| compound | system | method | remark | Gibbs energy of activation at 80 °C taken as the largest increase from the reactants or any preceding minimum on or off the reaction path [kJ/mol] | per-bond log10 TST rate (rate in s⁻¹) for 1 M etchant at T = 80 °C |
|---|---|---|---|---|---|
| HF-induced cleavage of the Si-C bond of SiF3-CH2NH2 in water (cluster model of an as-deposited or plasma-treated low-k film) | 3 further explicit waters, etchant at 1 mol/L, associative path | ωB97M-V/SMD//B3LYP-D4 | this method missed its lab check; the change with temperature is unreliable | 119.0 | -4.7 |